Computed values

MgCo$_{6}$As$_{2}$P$_{2}$ [Amm2] / r²SCAN / volume: 12.0 Å³/atom